{"formula": "Sc₂MnPd", "sg": "P4/mmm, No. 123", "xc": "r2SCAN meta-GGA", "resistivity times mean free path along worst axis [×10⁻¹⁶ Ω m²]": 12.1, "spin polarisation of current [%]": 55}
{"formula": "Y₂NiRh₂", "sg": "Immm, No. 71", "xc": "r2SCAN meta-GGA", "interband ε2 (0.5 eV)": 56, "interband ε2 (0.75 eV)": 40, "interband ε2 (1 eV)": 30, "interband ε2 (1.25 eV)": 28, "interband ε2 (1.5 eV)": 30, "interband ε2 (2 eV)": 24}